1. VO(PO4) [P4/nmm]: r2SCAN+rVV10, harmonic lowest optical phonon at Γ (negative if imaginary) by r2SCAN -43 cm⁻¹, highest phonon at Γ without the LO shift by r2SCAN 1136 cm⁻¹, lowest phonon among the waves that double the cell (negative if imaginary) by r2SCAN 68 cm⁻¹, most imaginary phonon (negative, or 0 if there is none) by r2SCAN -43 cm⁻¹, top of the phonon spectrum by r2SCAN 1183 cm⁻¹
2. hexagonal Sr2HgF6 [No. 189]: r2SCAN, harmonic lowest optical phonon at Γ (negative if imaginary) by r2SCAN 86 cm⁻¹, highest phonon at Γ without the LO shift by r2SCAN 403 cm⁻¹, lowest phonon among the waves that double the cell (negative if imaginary) by r2SCAN 42 cm⁻¹, most imaginary phonon (negative, or 0 if there is none) by r2SCAN 0 cm⁻¹, top of the phonon spectrum by r2SCAN 414 cm⁻¹, mean phonon frequency by r2SCAN 204 cm⁻¹
3. monoclinic Na2TiTeO6 [No. 14]: r2SCAN, harmonic lowest optical phonon at Γ (negative if imaginary) by r2SCAN 117 cm⁻¹, highest phonon at Γ without the LO shift by r2SCAN 852 cm⁻¹, lowest phonon among the waves that double the cell (negative if imaginary) by r2SCAN 86 cm⁻¹, most imaginary phonon (negative, or 0 if there is none) by r2SCAN 0 cm⁻¹, top of the phonon spectrum by r2SCAN 864 cm⁻¹, mean phonon frequency by r2SCAN 355 cm⁻¹
4. monoclinic Ca2ZnGe [No. 11]: r2SCAN, harmonic lowest optical phonon at Γ (negative if imaginary) by r2SCAN 77 cm⁻¹, highest phonon at Γ without the LO shift by r2SCAN 210 cm⁻¹, lowest phonon among the waves that double the cell (negative if imaginary) by r2SCAN 51 cm⁻¹, most imaginary phonon (negative, or 0 if there is none) by r2SCAN 0 cm⁻¹, top of the phonon spectrum by r2SCAN 220 cm⁻¹, mean phonon frequency by r2SCAN 141 cm⁻¹
5. hexagonal KZnAs [No. 187], element: K: r2SCAN, harmonic lowest optical phonon at Γ (negative if imaginary) by r2SCAN 96 cm⁻¹, highest phonon at Γ without the LO shift by r2SCAN 243 cm⁻¹, lowest phonon among the waves that double the cell (negative if imaginary) by r2SCAN 44 cm⁻¹, most imaginary phonon (negative, or 0 if there is none) by r2SCAN 0 cm⁻¹, top of the phonon spectrum by r2SCAN 269 cm⁻¹, mean phonon frequency by r2SCAN 134 cm⁻¹
6. orthorhombic SrSm2BeO5 [No. 17]: r2SCAN, harmonic lowest optical phonon at Γ (negative if imaginary) by r2SCAN 15 cm⁻¹, highest phonon at Γ without the LO shift by r2SCAN 837 cm⁻¹, lowest phonon among the waves that double the cell (negative if imaginary) by r2SCAN 21 cm⁻¹, most imaginary phonon (negative, or 0 if there is none) by r2SCAN 0 cm⁻¹, top of the phonon spectrum by r2SCAN 837 cm⁻¹, mean phonon frequency by r2SCAN 338 cm⁻¹
7. CsHoF4 [C2/m]: r2SCAN+rVV10, harmonic lowest optical phonon at Γ (negative if imaginary) by r2SCAN 36 cm⁻¹, highest phonon at Γ without the LO shift by r2SCAN 473 cm⁻¹, lowest phonon among the waves that double the cell (negative if imaginary) by r2SCAN 21 cm⁻¹, most imaginary phonon (negative, or 0 if there is none) by r2SCAN 0 cm⁻¹, top of the phonon spectrum by r2SCAN 532 cm⁻¹, mean phonon frequency by r2SCAN 211 cm⁻¹
8. NaGaH2 [Pnma]: r2SCAN, harmonic lowest optical phonon at Γ (negative if imaginary) by r2SCAN -23 cm⁻¹, highest phonon at Γ without the LO shift by r2SCAN 1707 cm⁻¹, lowest phonon among the waves that double the cell (negative if imaginary) by r2SCAN 8 cm⁻¹, top of the phonon spectrum by r2SCAN 1708 cm⁻¹
9. K2HfS3 [P63/mcm]: r2SCAN+rVV10, harmonic lowest optical phonon at Γ (negative if imaginary) by r2SCAN 46 cm⁻¹, highest phonon at Γ without the LO shift by r2SCAN 359 cm⁻¹, lowest phonon among the waves that double the cell (negative if imaginary) by r2SCAN 36 cm⁻¹, most imaginary phonon (negative, or 0 if there is none) by r2SCAN 0 cm⁻¹, top of the phonon spectrum by r2SCAN 362 cm⁻¹, mean phonon frequency by r2SCAN 172 cm⁻¹
10. hexagonal Hf3Ir2PdAl3 [No. 189]: r2SCAN, harmonic lowest optical phonon at Γ (negative if imaginary) by r2SCAN 102 cm⁻¹, highest phonon at Γ without the LO shift by r2SCAN 329 cm⁻¹, lowest phonon among the waves that double the cell (negative if imaginary) by r2SCAN -36 cm⁻¹, most imaginary phonon (negative, or 0 if there is none) by r2SCAN -36 cm⁻¹, top of the phonon spectrum by r2SCAN 338 cm⁻¹
11. monoclinic NbF5 (niobium(V) fluoride) [No. 15]: r2SCAN+rVV10, harmonic lowest optical phonon at Γ (negative if imaginary) by r2SCAN 60 cm⁻¹, highest phonon at Γ without the LO shift by r2SCAN 763 cm⁻¹, lowest phonon among the waves that double the cell (negative if imaginary) by r2SCAN 24 cm⁻¹, most imaginary phonon (negative, or 0 if there is none) by r2SCAN 0 cm⁻¹, top of the phonon spectrum by r2SCAN 770 cm⁻¹, mean phonon frequency by r2SCAN 306 cm⁻¹
12. cubic Cs2AgBiF6 [No. 225]: r2SCAN+rVV10, harmonic lowest optical phonon at Γ (negative if imaginary) by r2SCAN -21 cm⁻¹, highest phonon at Γ without the LO shift by r2SCAN 468 cm⁻¹, lowest phonon among the waves that double the cell (negative if imaginary) by r2SCAN 15 cm⁻¹, most imaginary phonon (negative, or 0 if there is none) by r2SCAN -21 cm⁻¹, top of the phonon spectrum by r2SCAN 468 cm⁻¹, frequency of the octahedra's tilt (negative if imaginary) by r2SCAN -21 cm⁻¹
13. tetragonal Cs2InGaTe4 [No. 121]: r2SCAN, harmonic lowest optical phonon at Γ (negative if imaginary) by r2SCAN 41 cm⁻¹, highest phonon at Γ without the LO shift by r2SCAN 204 cm⁻¹, lowest phonon among the waves that double the cell (negative if imaginary) by r2SCAN 24 cm⁻¹, most imaginary phonon (negative, or 0 if there is none) by r2SCAN 0 cm⁻¹, top of the phonon spectrum by r2SCAN 211 cm⁻¹, mean phonon frequency by r2SCAN 93 cm⁻¹
14. tetragonal Cs2Sr2BiAs [No. 99]: r2SCAN+rVV10, harmonic lowest optical phonon at Γ (negative if imaginary) by r2SCAN 28 cm⁻¹, highest phonon at Γ without the LO shift by r2SCAN 145 cm⁻¹, lowest phonon among the waves that double the cell (negative if imaginary) by r2SCAN 14 cm⁻¹, most imaginary phonon (negative, or 0 if there is none) by r2SCAN 0 cm⁻¹, top of the phonon spectrum by r2SCAN 159 cm⁻¹, mean phonon frequency by r2SCAN 79 cm⁻¹
15. cubic YCu3Al4O12 [No. 204]: r2SCAN, harmonic lowest optical phonon at Γ (negative if imaginary) by r2SCAN 156 cm⁻¹, highest phonon at Γ without the LO shift by r2SCAN 697 cm⁻¹, lowest phonon among the waves that double the cell (negative if imaginary) by r2SCAN 127 cm⁻¹, most imaginary phonon (negative, or 0 if there is none) by r2SCAN 0 cm⁻¹, top of the phonon spectrum by r2SCAN 741 cm⁻¹, mean phonon frequency by r2SCAN 441 cm⁻¹
16. trigonal La2U2O9 [No. 164]: r2SCAN, harmonic lowest optical phonon at Γ (negative if imaginary) by r2SCAN 56 cm⁻¹, highest phonon at Γ without the LO shift by r2SCAN 746 cm⁻¹, lowest phonon among the waves that double the cell (negative if imaginary) by r2SCAN 32 cm⁻¹, most imaginary phonon (negative, or 0 if there is none) by r2SCAN 0 cm⁻¹, top of the phonon spectrum by r2SCAN 800 cm⁻¹, mean phonon frequency by r2SCAN 307 cm⁻¹